Calculated properties

We ran r2SCAN, of the electrons alone, at long wavelengths on rhombohedral BiAlO₃ and found that its refractive index is 2.330 and its birefringence is 0.062.

We ran r2SCAN, of the electrons alone, at long wavelengths on Rb₂LiAlF₆ [P4/mmm] and found that its refractive index is 1.448 and its birefringence is 0.001.

We ran r2SCAN, of the electrons alone on Tl2PdCl4 [P4/mmm] and found that its refractive index is 1.913.

When cadmium pyroniobate [Ima2] is calculated with r2SCAN, of the electrons alone, at long wavelengths, the refractive index is 2.359 and the birefringence is 0.060.

When Te₇O₁₂F₄ [P1] is calculated with r2SCAN, of the electrons alone, at long wavelengths, the refractive index is 2.019 and the birefringence is 0.075.

We ran r2SCAN, of the electrons alone, at long wavelengths on NaSnP [P63mc] and found that its refractive index is 2.980 and its birefringence is 0.701.

We ran r2SCAN, of the electrons alone, at long wavelengths on KNaS [Pnma] and found that its refractive index is 1.823 and its birefringence is 0.014.

We ran r2SCAN, of the electrons alone, at long wavelengths on barite-type strontium sulfate and found that its refractive index is 1.637 and its birefringence is 0.011. In experiments on SrSO4 (Pnma), the refractive index is 1.63 (celestite, at 589 nm) and the size of the birefringence is 0.009 (celestite, single crystal, at 589 nm).

When Ac₂MgZrO₆ [P2₁/c] is calculated with r2SCAN, of the electrons alone, at long wavelengths, the refractive index is 2.066 and the birefringence is 0.026.

When Rb₄Ba₅W₇O₂₈ [P2] is calculated with r2SCAN, of the electrons alone, at long wavelengths, the refractive index is 1.706 and the birefringence is 0.012.

We ran r2SCAN, of the electrons alone, at long wavelengths on Th₂(CN₂)N₂ [Immm] and found that its refractive index is 2.173 and its birefringence is 0.148.

When KAcO₂ [C2/c] is calculated with r2SCAN, of the electrons alone, at long wavelengths, the refractive index is 1.858 and the birefringence is 0.084.

We ran r2SCAN, of the electrons alone, at long wavelengths on RbIn(OH)₄ [C2] and found that its refractive index is 1.653 and its birefringence is 0.017.

We ran r2SCAN, of the electrons alone on Na2TlBi [Fm-3m] and found that its refractive index is 6.382 and its birefringence is 0.000.

When LuBiMoO₆ [Pca2₁] is calculated with r2SCAN, of the electrons alone, at long wavelengths, the refractive index is 2.250 and the birefringence is 0.054.

When lead scandium antimonate [R3] is calculated with r2SCAN, of the electrons alone, at long wavelengths, the refractive index is 2.326 and the birefringence is 0.024.

We ran r2SCAN, of the electrons alone, at long wavelengths on HoCuS₂ [Pnma] and found that its refractive index is 2.677 and its birefringence is 0.177.

We ran r2SCAN, of the electrons alone, at long wavelengths on CsVTeO₆ [C2] and found that its refractive index is 2.166 and its birefringence is 0.129.

When rubidium aluminate [Fd3̄m] is calculated with r2SCAN, of the electrons alone, at long wavelengths, the refractive index is 1.630 and the birefringence is 0.000.

We ran r2SCAN, of the electrons alone, at long wavelengths on malayaite (CaSnSiO₅) and found that its refractive index is 1.791 and its birefringence is 0.048. As measured, it has a refractive index of 1.784 (malayaite, at 589 nm, single value given for biaxial mineral).

When LiTaO₂ [P6₃/mmc] is calculated with r2SCAN, of the electrons alone, at long wavelengths, the refractive index is 2.688 and the birefringence is 1.106.

When Ba₂GaTaO₆ [Fm3̄m] is calculated with r2SCAN, of the electrons alone, at long wavelengths, the refractive index is 2.120 and the birefringence is 0.000.

When lithium hexafluoroniobate [Fm3̄m] is calculated with r2SCAN, of the electrons alone, at long wavelengths, the refractive index is 1.430 and the birefringence is 0.000.

When PrBiO₃ [Pnma] is calculated with r2SCAN, of the electrons alone, at long wavelengths, the refractive index is 2.216 and the birefringence is 0.072.

When scandium pyrogermanate [P4₁2₁2] is calculated with r2SCAN, of the electrons alone, at long wavelengths, the refractive index is 1.972 and the birefringence is 0.022. In experiments on Sc2Ge2O7 (C2/m), the refractive index is 1.847.

When RbCaIrH₆ [F4̄3m] is calculated with r2SCAN, of the electrons alone, at long wavelengths, the refractive index is 1.858 and the birefringence is 0.000.

We ran r2SCAN, of the electrons alone, at long wavelengths on WAsSe [R3̄m] and found that its refractive index is 3.864 and its birefringence is 1.512.

When NaGaS₂ [I4/mcm] is calculated with r2SCAN, of the electrons alone, at long wavelengths, the refractive index is 2.200 and the birefringence is 0.282.

We ran r2SCAN, of the electrons alone, at long wavelengths on NaAgF₄ [I4/mcm] and found that its refractive index is 1.637 and its birefringence is 0.079.

We ran r2SCAN, of the electrons alone, at long wavelengths on Cs₂Na₃(CN₂)₂(N₃) [P1] and found that its refractive index is 1.633 and its birefringence is 0.115.

When alpha-sodium aluminate [R3̄m] is calculated with r2SCAN, of the electrons alone, at long wavelengths, the refractive index is 1.669 and the birefringence is 0.057. Experimentally, NaAlO2 (Pna21) has a refractive index of 1.566 (at 589 nm).

When lanthanum magnesium titanate [P2₁/c] is calculated with r2SCAN, of the electrons alone, at long wavelengths, the refractive index is 2.193 and the birefringence is 0.032.